Simulation summary

| Formula | Symmetry | Case | Functional | Remark | Result |
|---|---|---|---|---|---|
| the gas-phase dissociative ionization e⁻ + Cu(acac)(NCMe) → Cu(NCMe) + acac⁺ (rearranged) + 2 e⁻ | - | NCMe: acetonitrile, acac: acetylacetonato | ωB97M-V//ωB97X-D3(BJ) | not checked against measurements | thermochemical reaction threshold ΔE(0 K) 12.42 eV |
| Cu2O(100) with a bridging OH density of 5.6 nm⁻², as a model of the native oxide on Cu | - | reaction O-H* + Hf(NMe2)4 → O-Hf(NMe2)3* + HNMe2 (Hf(NMe2)4 = tetrakis(dimethylamido)hafnium) at a full inhibitor layer of acetic acid (bound by AcOH + OH* → C2H3O2* + H2O; 5.6 per nm²), less one molecule per cell,, cell footprint 1.43 nm², gas pressure set to 10 Pa | transition-state theory on r2SCAN+rVV10 | not checked against measurements; an unconfirmed saddle; with estimated vibrations | base-10 logarithm of the Arrhenius A factor for reaction from the adsorbed precursor state in s⁻¹ at 250 °C 13.1 |
| cation–anion co-doped tetragonal ZrO2 (P42/nmc) with Sc on 6.25% of cation sites and F on 3.12% of anion sites | - | zero pressure, one Zr30Sc2O62F2 SQS | HSE06 | not checked against measurements | shortest pseudocubic lattice parameter 5.078 Å; second-longest pseudocubic lattice parameter 5.079 Å; largest pseudocubic lattice parameter 5.205 Å |
| In-Ga-Zn oxide (amorphous, 10:1:1 metal atomic ratio) | - | Ga atom (bonded to 4 O; 3.70 Å from the defect) at interstitial H (charge -1; as H on metal; nearest metals In at 1.8 Å, In at 2.1 Å, In at 2.9 Å, In at 2.9 Å and In at 3.2 Å) | LAK on r2SCAN geometries | such values missed their lab check; a learned potential made the glass; usually not the lowest form at this charge | C_Q (e²qQ/h) of ⁷¹Ga -9.9 MHz |
| amorphous In-Ga-Zn oxide (In:Ga:Zn = 1:3:6) | - | In atom (bonded to 5 O; 3.58 Å from the defect) at an O vacancy holding one H (charge +1; as H on metal; the missing O was bonded to 1 Ga and 2 Zn; nearest metals Ga at 1.8 Å, Zn at 1.9 Å, Zn at 2.3 Å, Zn at 2.6 Å and Ga at 3.3 Å) | LAK on r2SCAN geometries | such values missed their lab check, which had only other elements; a learned potential made the glass | ¹¹⁵In quadrupolar coupling constant C_Q 201 MHz |
| the gas-phase insertion GeCl4 + SiH2 → GeCl3SiH2Cl | - | - | ωB97X-D3(BJ) | - | ΔrS(298 K, 1 bar) -133.9 J/(mol K); ΔZPVE from reactants to products 16.5 kJ mol⁻¹ |
| zinc blende ZnO with Be on 4.17% of the cation sites | - | stress-free, one quasi-random Zn46Be2O48 cell | LDA | not checked against measurements | lattice constant a 4.458 Å |
| gas-phase reaction SiMe3Cl + HF → SiMe2FCl + CH4 | - | - | ωB97M(2)//PBE0-D3(BJ) | not checked against measurements; the barrier from the reactants' complex may be much higher | ΔH^‡ at 298 K for one step, referenced to isolated reactants 140.7 kJ mol⁻¹ |
| gaseous Ir(O)H | - | name: hydridooxoiridium | ωB97X-D3(BJ) | - | Hirshfeld partial charge on iridium 0.23 e; Hirshfeld partial charge on oxygen -0.21 e; Hirshfeld partial charge on hydrogen -0.02 e; Hirshfeld spin population on the Ir atom 1.35; Hirshfeld spin population on the O atom 0.65; Hirshfeld spin population on the H atom 0.00 |
| Ta(CH3O)3N adsorbed on N-terminated ε-TaN(10-11) | - | - | rev-vdW-DF2 | - | q_ads (Bader) -0.79 e; work function change upon adsorption at one adsorbate per 1.12 nm² -0.89 eV; ω_max of the adsorbate (harmonic) 3008 cm-1 |
| α-Si3N4 | P31c | point defect Na_Si, substitutional on Wyckoff letter c (multiplicity 6), nitrogen coordination number 4, mean neighbour distance 1.74 Å | G0W0@r2SCAN + r2SCAN relaxation energies | the host's gap may be too narrow; not converged with the cell's size; not checked against measurements | acceptor level (0/-) above Ev 1.27 eV; double acceptor level (-/2-) above Ev 3.80 eV |
| diamond (C) | - | v_C–Si_C, ground-state configuration in each charge state | r2SCAN | - | minimum principal component of the elastic dipole tensor for q = 0 (positive = expansive) -19.3 eV; second-largest principal component of the elastic dipole tensor for charge state 0 (positive if the defect expands the lattice) 23.0 eV; maximum eigenvalue of the elastic dipole tensor Pij for q = 0 (positive = expansive) 23.0 eV |
| H2O* → OH* + H* on Mo(110) already carrying 15.2 × 10¹⁴ O adatoms/cm² | - | surface cell area 1.12 nm² | r2SCAN+rVV10//rev-vdW-DF2 | the same calculation in rev-vdW-DF2 missed its lab check on clean surfaces' barriers; the barrier may be too high, as the path starts above the reactants' lowest state; the surface itself rearranges; the layer rearranges into a higher form than its reference, and a lower one may exist | transition-state energy relative to the gas-phase reactant 3.37 eV; TS energy shift, covered minus clean surface, gas-referenced 3.79 eV |
| bare NiAl(110) surface | - | surface Ni atom (bonded to 6 Al and 4 Ni, and to Ti of the adsorbate; 0.1 Å below the adsorbate-free surface's top heavy atom; one of 2 alike) beside intact adsorbed Ti(NMe2)4, surface coverage 1.08 nm⁻² | r2SCAN ΔSCF on r2SCAN+rVV10 geometries | its lab check passed, but had no case like this | binding energy of the Ni 2p3/2 photoemission line (zero at the Fermi level, calibrated using one measured line) 852.68 eV; EB(Ni 2p3/2) − EB(substrate Ni 2p3/2) -0.19 eV; initial-state part of BE(Ni 2p3/2) − BE(substrate Ni 2p3/2) -0.18 eV; Ni 2p3/2 final-state shift vs. the substrate line -0.01 eV |
| gaseous Nb(O)Me3 | - | name: trimethyloxoniobium | CCSD(T)//ωB97X-D3(BJ) | not checked against measurements | first vertical ionization energy 10.12 eV; adiabatic IP 9.28 eV; VEA -0.01 eV; electron affinity (adiabatic) 0.67 eV; vertical detachment energy (VDE) of the anion 1.10 eV |
| a 4-atom W cluster on Cu(111) | - | lowest flat-lying form | r2SCAN+rVV10 | - | d_min(W-W) in the cluster 2.37 Å; d_min to surface Cu 2.54 Å; sum of the Bader charges of the cluster atoms 0.79 e; net spin magnetisation of the cluster by Hirshfeld partitioning 0.0 Bohr magnetons; adhesion energy relative to the free cluster frozen in its supported geometry (positive = bound) 9.44 eV |
| the aqueous conversion of [Mn(NH3)3(OH)(H2O)]⁺ (trigonal bipyramidal, sextet) to [Mn(NH3)3(OH)]⁺ (tetrahedral, sextet) | - | balanced by liquid water | r2SCAN-D4/SMD//B3LYP-D4 with no outer waters | not checked against measurements | standard Gibbs free energy change at 25 °C -0.9 kJ mol⁻¹ |
| wurtzite AlN with 8.33% Ga and 8.33% La on the cation sublattice | - | zero pressure, one Al40Ga4La4N48 SQS | HSE06 | this method missed its lab check | computed electronic band gap (counting any defect levels) 3.73 eV |
| amorphous In-Zn mixed oxide with a molar In-to-Zn ratio of 1:1 | - | In atom (with a share of the trapped electrons; neighbours O at 2.11, 2.14, 2.26 and 2.46 Å; nearest metal In at 2.83 Å; 1.69 Å from the defect) at an O vacancy holding one H (charge -1; as H on metal; the missing O was bonded to 3 In and 1 Zn; nearest metals In at 1.7 Å, In at 2.3 Å, In at 2.5 Å, In at 2.5 Å and Zn at 3.5 Å) | r2SCAN | not checked against measurements; a learned potential made the glass; it may ionize in a larger cell; metals trap two of the electrons, and in HSE06 such forms are almost never as stable as charge +1; without the cell's charged background, about 0.2 eV higher per unit of positive charge; with the core hole its sign may differ | initial-state ΔBE(In 1s) vs. the In mean in the defect-free film 0.17 eV; initial-state contribution to the In 1s binding energy shift, referenced to the same atom with no defect present -0.21 eV |
| the gas-phase reaction Hf(CH3)2Cp2 + SiF(OSiH3)3 → Hf(CH3)Cp2F + Si(CH3)(OSiH3)3 | - | second reactant: a molecular model of a fluoride; surface modeled: silica | ωB97M-V//ωB97X-D3(BJ) | not checked against measurements | 298 K reaction enthalpy -72.8 kJ mol⁻¹; ΔrG(100 °C, 1 bar) -73.0 kJ mol⁻¹; ΔrG(200 °C, 1 bar) -73.2 kJ mol⁻¹; ΔrG(300 °C, 1 bar) -73.4 kJ mol⁻¹; ΔrG(400 °C, 1 bar) -73.6 kJ mol⁻¹ |
| otherwise Cl-terminated Ge(001)-(2×1) | - | reaction H* + H* → H2(g) (recombinative desorption) at the two atoms of one dimer (Ge-H and Sn-H), 2.56 nm² surface cell | RPBE//r2SCAN+rVV10 | not checked against measurements; the surface rearranged as it relaxed | reaction energy to the separated products 0.39 eV; reaction energy with products still adsorbed 0.42 eV; desorption energy E_des (gaseous product) -0.03 eV |
| aluminum nitride AlN | - | point defect Y_Al, charge 0, atom: Al with 4 N at 1.89 to 1.95 Å, 4.9 Å from the defect | r2SCAN | - | net Bader charge on Al in the ground state 2.40 e; Bader charge difference Δq of Al (defective minus pristine crystal) 0.00 e |
| AlH(CH3) adsorbed on Al-terminated θ-CuAl2(001) precovered with 2.2 hfac per nm² | - | 1.83 nm² cell, hfac: hexafluoroacetylacetonate | optB88-vdW//rev-vdW-DF2 | the same calculation in rev-vdW-DF2 missed its lab check on clean surfaces; the layer rearranges into a lower form than its reference; the search may have missed a lower arrangement of the layer | formation energy relative to Al(s) and CH4(g) -0.48 eV |
| gaseous CCl2I | - | name: dichloroiodomethyl radical | ωB97M-V//ωB97X-D3(BJ) | - | C 2p component of the MO hosting the attached electron after geometry relaxation of the anion 36 %; Cl 3p component of the MO hosting the attached electron after geometry relaxation of the anion 22 %; C 2s component of the MO hosting the attached electron after geometry relaxation of the anion 19 %; I 5p component of the MO hosting the attached electron after geometry relaxation of the anion 19 %; root-mean-square (RMS) radius of the orbital occupied by the extra electron in the geometry-optimized anion 1.9 Å |